According to G0W0@ωB97X-D3(BJ)//ωB97X-D3(BJ), gaseous GaBr3(SMe2) (name: tribromo(dimethyl sulfide)gallium) has an electron binding energy of occupied level 1, numbered downward from the highest with degenerate levels taken together of 10.1 eV.